First-principles data

At the r2SCAN+rVV10 level, Ba2Ag3ZnBi4 (P-4m2) shows a Vzz(Ba) of 2.31 ×10²¹ V/m², an asymmetry parameter of the electric field gradient at Ba of 0.57, an absolute value of eQV_zz/h at the barium nucleus of 13.2 MHz, a highest NQR transition frequency for Ba of 6.93 MHz, a Vzz(Zn) of -0.92 ×10²¹ V/m² and an asymmetry parameter of the electric field gradient at Zn of 0.00. At the r2SCAN+rVV10 level, SrYAgSe3 (P21/m) shows a Vzz(Ag) of 3.14 ×10²¹ V/m², an asymmetry parameter of the electric field gradient at Ag of 0.06, a Vzz(Sr) of -1.81 ×10²¹ V/m², an asymmetry parameter of the electric field gradient at Sr of 0.75, an absolute value of eQV_zz/h at the strontium nucleus of 13.3 MHz and a highest NQR transition frequency for Sr of 2.12 MHz.